Computed values

[rMS-RPBEl] alpha-potassium octahydrotriborate, substitutional C on the B site (4-fold site), 1 out of 12 (remark: doubtful: it includes the strain energy of another functional's geometry): substitution energy = 1.00 eV
[r²SCAN+rVV10] RuAl2 (I4/mmm), Sb substituting for Ru, 1 in 9 (remark: doubtful: it includes the strain energy of another functional's geometry): substitution energy = 6.08 eV
[SCAN] K5AuBi2 (No. 166), substitutional Cs on the K site (next to 6 Bi and 8 K), 1 out of 20 (remark: doubtful: it includes the strain energy of another functional's geometry): substitution energy = 0.00 eV
[HSE] chalcopyrite cadmium tin arsenide, substitutional Ni on the Sn site, 1 out of 8 (remark: doubtful: it includes the strain energy of another functional's geometry): substitution energy = 2.05 eV